Computed values

crystal, symmetry, system, method, remark, change in the ideal shear strength from the pure host's [%]
elemental silicon, #227, "periodically ordered alloy containing 1 Ti_Si per 16 Si lattice sites, neutral Si15Ti cell of symmetry F-43m, in shear on (111) along [11-2], other stresses relaxed", DFT (PBEsol), not checked against measurements; the structure may change to another form before the highest stress; the pure host may fail in another way; the functionals may not fail in the same way; earlier instabilities weren't tested, -51.7